Simulation summary

monoclinic HfO2 (space group P21/c), Mn on Hf's site, charge 0, spin 3/2, about C1 symmetry, nucleus: Hf with 7 O at 2.04 to 2.22 Å, 3.1 Å from the atom with the most spin | DD-PBE0 on HSE06 geometries (remark: hardly checked against measurements for such a metal; the isotropic part lacks core polarization) | isotropic hyperfine coupling constant of ¹⁷⁷Hf 8.44 MHz | dipolar ¹⁷⁷Hf hyperfine coupling constant T (A∥ = a<sub>iso</sub> + 2T) 0.53 MHz
BCl3 adsorbed on Ge(100)-(2×1), with one OH and one H on each dimer, and every OH on the same side of the row, coverage 0.78 per nm², intact | rev-vdW-DF2//r²SCAN+rVV10 (remark: not checked against measurements; at best metastable, as a reacted form is lower in r2SCAN+rVV10) | energy of adsorption, negative when adsorption is favorable -1.36 eV
amorphous oxide with a metal composition of In:Ga:Zn = 1:3:2, O atom (bonded to 1 Ga and 2 Zn at 1.81 to 2.02 Å), defect-free, melt-quenched sample 3 | LAK on r²SCAN geometries (remark: such values missed their lab check; a learned potential made the glass) | ¹⁷O NMR quadrupolar coupling parameter C_Q 3.19 MHz
Σ51 (772)[1-10] symmetric tilt grain boundary in bcc Nb | PBEsol (remark: not checked against measurements; may depend on the cell's size) | separation work 3.90 J m⁻²
aqueous cleavage of the Si-C bond of Si(OH)3-CH2SiH3 (a cluster model of SiC or SiCO) by HF with H3O⁺, +3 explicit H2O, [preassociated etchant] = 1 M, direct path, no adduct, not the lowest found | PBE0-D3(BJ)/SMD//B3LYP-D4 (remark: this method missed its lab check) | Gibbs free energy barrier at 25 °C (largest rise from the reactants or any preceding minimum) 145.1 kJ/mol
solution-phase oxidation by HO<sub>2</sub>⁻ of the Si–Si linkage in SiH<sub>2</sub>(OH)–Si(OH)<sub>3</sub> (a cluster mimicking silicon, with water as solvent), reactants plus 3 explicit H2O, etchant conc. 1 M, multistep oxidative route | PBE0-D3(BJ)/SMD//B3LYP-D4 (remark: this method missed its lab check) | reactant-complex free energy at 25 °C, referenced to the free reactants -24.5 kJ/mol | ΔG‡(TS1) vs. separated reactants (Si–O formation + H transfer, 25 °C) 0.3 kJ/mol | G(adduct intermediate) − G(separated reactants) at 25 °C -13.1 kJ/mol | TS2 free energy relative to the sum of the isolated reactants (Si-O forms as Si-Si and O-O break with H transfer, T = 25 °C) 11.5 kJ/mol | ΔG(separated reactants → product complex) at 25 °C -582.2 kJ/mol
a-Si<sub>3</sub>N<sub>4</sub> surface bearing 4.3 NH<sub>2</sub> groups and 4.3 NH groups per nm², tetrakis(tert-butoxo)hafnium adsorbed on a full inhibitor layer of acetylacetone (enol) (bound by Hacac + NH2* → C5H7O2* + NH3; 3.4 per nm²), A = 1.16 nm² per cell | transition-state theory on rev-vdW-DF2//r²SCAN+rVV10 (remark: not checked against measurements; crowded by its periodic images; one patch of a glass that a learned potential made; the slab has a lower form; with estimated vibrations) | base-10 logarithm of the rate constant for desorption of the intact molecule in s⁻¹ at 150 °C 11.5
an extra La atom in hydrogenated amorphous silicon carbonitride (SiCN:H) with 39% H, Fermi level at mid-gap | r²SCAN+rVV10 on r²SCAN geometries (remark: not checked against measurements; the glass is a bond-switching model) | stable charge state q 1 e
the fcc Ir(111) / 4 atomic planes of fcc Al(111) / fcc Ir(111) junction, listed from the bottom up, strained by up to 2.5%, close-packed rows parallel, the two leads twinned | LAK + Landauer transport (remark: the same calculation in r2SCAN missed its lab check on sharp joins of pure metals; an idealized interface; a layer is distorted or partly rebuilt) | specific resistance 1.84 fΩ m² | mean electron reflection probability 76.9 % | Landauer conductance per unit cross-sectional area 0.4180 ×10¹⁵ S/m²
diamond cubic Si (space group Fd-3m), In on Si's site next to interstitial Fe, charge 0, spin 3/2, about C2v symmetry, nucleus: Si with 4 Si at 2.35 to 2.39 Å and 1 Fe at 2.81 Å, 2.81 Å from the atom with the most spin | PBEsol on HSE06 geometries | local spin population from Voronoi analysis -0.008 electrons
pristine Ru(0001), C atom (in C2H5Ga; bonded to 3 H and C) of reacted GaEt3 (split into C2H5Ga (on Ru) and 2 × C2H5 (on Ru)), at a coverage of 0.99/nm² | r²SCAN+rVV10 (remark: other products may be lower) | bonded C–H distance 1.09 angstrom | d(C–C) 1.53 angstrom | z coordinate relative to the highest non-hydrogen atom of the slab without adsorbate 4.2 angstrom
initially bare GaN(10-10), after adsorbing 4.1 HCl per nm², removal of one surface atom as GaCl3(g), 0.99 nm² cell | r²SCAN+rVV10 (remark: not checked against measurements; an upper bound) | E<sub>removal</sub> (easiest site found, any ligands from the surface) 6.76 eV
amorphous In-Zn oxide (In:Zn = 1:1), O atom (bonded to 2 In and 2 Zn at 1.92 to 2.36 Å), defect-free, quenched sample 1 | r2SCAN (remark: such values missed their lab check; a learned potential made the glass) | ¹⁷O NMR quadrupolar coupling parameter C_Q 2.74 MHz | electric-field-gradient (EFG) asymmetry η 0.89
Ca<sub>2</sub>Au<sub>2</sub>Pb (space group P4/mbm), r²SCAN geometry | r²SCAN + Boltzmann transport with a constant relaxation time (remark: this method missed its lab check on Hall coefficients for a constant mean free path; the mean Hall coefficient's sign depends on the scattering that is assumed) | weak-field ordinary Hall coefficient at 295 K with the magnetic field along the a axis 0.079 ×10⁻¹⁰ m³/C | low-field ordinary R<sub>H</sub> (295 K, H ∥ c) 4.24 ×10⁻¹⁰ m³/C | direction-averaged ordinary low-field Hall coefficient R<sub>H</sub> at 295 K (negative for electrons) 1.47 ×10⁻¹⁰ m³/C
wurtzite-structure AlN containing 4.17 at.% gallium and 4.17 at.% lutetium relative to total cations, zero stress, one Al<sub>44</sub>Ga<sub>2</sub>Lu<sub>2</sub>N<sub>48</sub> special quasirandom structure (SQS) | r²SCAN+rVV10 | volume/cation 21.26 Å3 | lattice constant ratio (c/a) 1.598 | mean wurtzite u value 0.3823
gas-phase dissociative electron attachment e⁻ + GeH2(PMe3) → GeH(PMe3) + H⁻ | PBE0-D3(BJ)//ωB97X-D3(BJ) (remark: not checked against measurements) | thermodynamic energy threshold E<sub>thr</sub> at 0 K 2.25 eV